orthorhombic Y2AlGe2 (space group Immm); r²SCAN (remark: metallic, and in good metals electrons carry most of the heat); B/G: 1.51; longitudinal speed of sound: 5.41 km/s; transverse wave speed c_T: 3.21 km/s; mean sound velocity v_m: 3.55 km/s; θ_D: 381 K; κ_L,min: 0.86 W/m-K
tetragonal Y2ScAuC (space group P4/mmm); r²SCAN (remark: metallic, and in good metals electrons carry most of the heat); B/G: 1.77; longitudinal speed of sound: 4.89 km/s; transverse wave speed c_T: 2.77 km/s; mean sound velocity v_m: 3.09 km/s; θ_D: 333 K; κ_L,min: 0.76 W/m-K
orthorhombic BaPbSi2O6 (space group Cmcm); r²SCAN; B/G: 1.82; longitudinal speed of sound: 4.73 km/s; transverse wave speed c_T: 2.66 km/s; mean sound velocity v_m: 2.96 km/s; θ_D: 352 K; κ_L,min: 0.89 W/m-K
triclinic C22H23ClN2O3 (space group P1); r2SCAN+rVV10; B/G: 1.91; longitudinal speed of sound: 3.78 km/s; transverse wave speed c_T: 2.10 km/s; mean sound velocity v_m: 2.34 km/s; θ_D: 337 K; κ_L,min: 1.0 W/m-K
monoclinic dithionitronium hexafluoroarsenate (space group C2/m); r2SCAN+rVV10; B/G: 2.80; longitudinal speed of sound: 3.14 km/s; transverse wave speed c_T: 1.54 km/s; mean sound velocity v_m: 1.73 km/s; θ_D: 209 K; κ_L,min: 0.57 W/m-K
tetragonal Y2ZrGa2 (space group P4/mbm); r²SCAN (remark: metallic, and in good metals electrons carry most of the heat); B/G: 1.64; longitudinal speed of sound: 4.96 km/s; transverse wave speed c_T: 2.87 km/s; mean sound velocity v_m: 3.19 km/s; θ_D: 331 K; κ_L,min: 0.72 W/m-K
rhombohedral SrLaAsSe (space group R3m); r2SCAN+rVV10; B/G: 1.56; longitudinal speed of sound: 4.44 km/s; transverse wave speed c_T: 2.61 km/s; mean sound velocity v_m: 2.89 km/s; θ_D: 276 K; κ_L,min: 0.55 W/m-K
monoclinic Ta3Nb4W2 (space group C2/m); r²SCAN (remark: metallic, and in good metals electrons carry most of the heat); B/G: 4.02; longitudinal speed of sound: 4.53 km/s; transverse wave speed c_T: 1.96 km/s; mean sound velocity v_m: 2.21 km/s; θ_D: 254 K; κ_L,min: 0.70 W/m-K
monoclinic C8H4O4Sn (space group C2); r2SCAN+rVV10; B/G: 2.05; longitudinal speed of sound: 3.38 km/s; transverse wave speed c_T: 1.84 km/s; mean sound velocity v_m: 2.05 km/s; θ_D: 274 K; κ_L,min: 0.79 W/m-K
RbCdIrCl6 (space group P312); r2SCAN+rVV10; B/G: 2.61; longitudinal speed of sound: 2.92 km/s; transverse wave speed c_T: 1.47 km/s; mean sound velocity v_m: 1.65 km/s; θ_D: 160 K; κ_L,min: 0.35 W/m-K
hexagonal CaCu2Ge (space group P63/mmc); r²SCAN (remark: metallic, and in good metals electrons carry most of the heat); B/G: 1.76; longitudinal speed of sound: 4.66 km/s; transverse wave speed c_T: 2.65 km/s; mean sound velocity v_m: 2.94 km/s; θ_D: 332 K; κ_L,min: 0.79 W/m-K
tetragonal ZrTi2PdN (space group P4/mmm); r²SCAN (remark: metallic, and in good metals electrons carry most of the heat); B/G: 2.00; longitudinal speed of sound: 6.70 km/s; transverse wave speed c_T: 3.67 km/s; mean sound velocity v_m: 4.09 km/s; θ_D: 495 K; κ_L,min: 1.3 W/m-K